An ordered alloy formed by replacing 1 out of every 16 Si atoms with O in Si [Fd-3m, cubic] (Si15O, Imm2, net charge 0, shear plane (111), shear direction [11-2], other σij = 0) was studied in r²SCAN (remark: the cell distorts with no load, and only one orientation of that was followed), where its relative volume change at 21% shear strain equals -1.3 %, its relative volume change at 24.5% shear strain equals -2.0 %, its relative volume change at 28% shear strain equals -2.7 %, its relative volume change at 31.5% shear strain equals -3.6 % and its relative volume change at 35% shear strain equals -4.5 %.